crystal, system, functional, remark, log10 of the forward rate coefficient in s⁻¹ at 200 °C, log10 of the forward rate coefficient in s⁻¹ at 300 °C, log10 of the forward rate coefficient in s⁻¹ at 400 °C, "log10 of the site-normalized backward rate constant in s⁻¹ at unit coverages, 300 °C"
dissociation of adsorbed RuCl(CO)2 into adsorbed RuCl(CO) and adsorbed CO on the Ru/Si-terminated (110) surface of CsCl-type RuSi, -, harmonic transition-state theory on rev-vdW-DF2, this method missed its lab check on barriers, 4.3, 5.7, 6.7, 4.6
decomposition TiCl* ⟶ Ti* + Cl* over N/Ti-terminated TiN(100), -, harmonic transition-state theory on rev-vdW-DF2, this method missed its lab check on barriers, 0.5, 2.6, 4.1, 11.9
reaction Ru(Me-amd)2(CO)* → Ru(Me-amd)(CO)* + Me-amd* on Ru(0001), "Me-amd: N,N'-dimethylacetamidinate", harmonic transition-state theory on optB88-vdW//rev-vdW-DF2, the same calculation in rev-vdW-DF2 missed its lab check on barriers, 10.5, 11.3, 11.9, 5.0
the reaction CoO(CH2CHCH2)* → CoO* + CH2CHCH2* on Co(0001), -, harmonic transition-state theory on RPBE//rev-vdW-DF2, -, 3.3, 5.0, 6.2, 8.3